First-principles data

Formula	Space group	System	Method	Result
orthorhombic SrO2	Cmcm, No. 63	-2% [100] uniaxial strain	r2SCAN+D4	lowest ω_opt(Γ) (< 0 if imaginary) 79.51 1/cm; average high-frequency dielectric constant 2.682; isotropically averaged refractive index n(λ → ∞) 1.638
monoclinic RaS2	C2/c, No. 15	under biaxial strain of +1.6% in the (001) plane, other dimensions fixed	HSE	lowest ω_opt(Γ) (< 0 if imaginary) 48.42 1/cm